formula & symmetry & case & theory & result \\
\hline
ordered AlP$_{0.5}$As$_{0.25}$Sb$_{0.25}$ & Cm, monoclinic & - & PET-OMAD-S (machine-learned potential) & volume 23.0 Å³ per atom \\
PdCoSi$_2$ & Pmmn, orthorhombic & - & PBEsol & calculated band gap 0.00 eV \\
NiCuAl & I4mm, tetragonal & - & SCAN & density of states within about 0.4 eV of the Fermi level 0.449 states/eV per atom \\
CoPtSi$_2$ & P4mm, tetragonal & - & PBEsol & density 10.15 g/cm³; mean distance to the nearest neighbour 2.337 Å; lattice constant a 3.194 Å; lattice constant c 4.974 Å; mean distance from Pt to its 6 nearest neighbours 2.469 Å \\
C (carbon) & - & two-dimensional crystal, two layers, parallel, C over a hollow & rVV10 & binding energy of the two layers 0.367 J/m² \\
Mn$_2$RhCo & Fm$\bar{3}$m, cubic & - & PET-OMat-S (machine-learned potential) & volume 12.9 Å³ per atom \\
Ag2AlInTe4 & I-4 & 1 + 1 superlattice & r2SCAN & density 5.563 g/cm³; mean distance to the nearest neighbour 2.700 Å; lattice constant a 6.447 Å; lattice constant c 12.47 Å; mean distance from Al to its 4 nearest neighbours 2.637 Å; mean distance from In to its 4 nearest neighbours 2.816 Å \\
PtPdTe2Se2 & P2 & 2 + 2 superlattice & AM05 & calculated band gap 0.00 eV \\